Computed values

We ran r2SCAN on La2Rh2Sb (space group Immm) and found that its Rh–Rh nearest-neighbor distance is 2.77 Å, its Rh–Sb nearest-neighbor distance is 2.79 Å and its La–Rh nearest-neighbor distance is 2.97 Å.
We ran r2SCAN on NiCuAu (space group C2/m, No. 12) and found that its Ni–Ni nearest-neighbor distance is 2.48 Å, its Cu–Cu nearest-neighbor distance is 2.53 Å and its Ni–Au nearest-neighbor distance is 2.64 Å.